Simulation summary

Compound; System; Functional; Remark; Result
bilayer of GaSe-type Ga2SSe (S-Ga-Ga-Se from the bottom) on H-MoTe2 midway between AbA BccB and AbA CaaC stacking; sites labeled bottom to top, uppercase for anions and lowercase for cations, strained to the same lattice parameter; HSE06-D3(BJ) on r2SCAN+rVV10 geometries; not checked against measurements; change in electrostatic potential from the bottom vacuum to the top vacuum 248.3 mV
reaction IrCp(CO)2* → IrCp(CO)* + CO* on Ir(111) precovered with 5.6 CO per nm²; 1.61 nm² of surface per periodic cell; r2SCAN+rVV10//rev-vdW-DF2; "the same calculation in rev-vdW-DF2 missed its lab check on clean surfaces' barriers; it binds differently on the clean surface"; ΔETS relative to the clean surface (gas-phase reference for both) 0.91 eV
amorphous InGaO_x (In/Ga = 2/1); O atom (bonded to 1 In and 2 Ga at 1.85 to 2.30 Å), pristine, quenched model 5; r2SCAN with semicore states; "such values missed their lab check; a learned potential made the glass"; ¹⁷O C_Q 5.03 MHz
amorphous GaZnO_x (Ga/Zn = 1/5); "O atom (bonded to 2 Ga and 2 Zn; to 1 Ga and 2 Zn without the defect; 3.11 Å from the defect) at an O vacancy with one H 2.8 Å away (charge -1; as H on metal; the missing O was bonded to 1 Ga and 2 Zn; the metals nearest to the vacant site are Zn at 1.5 Å, Ga at 1.6 Å, Zn at 1.9 Å, Zn at 3.2 Å and Zn at 3.5 Å)"; r²SCAN; "not checked against measurements; a learned potential made the glass; metals trap two of the electrons, and in HSE06 such forms are almost never as stable as charge +1; without the cell's charged background, about 0.2 eV higher per unit of positive charge; with the core hole its sign may differ"; "O 1s binding energy shift without final-state effects, relative to the O average in the defect-free film -0.02 eV; ΔEB(O 1s, initial state) with respect to the same site in the defect-free cell 0.39 eV"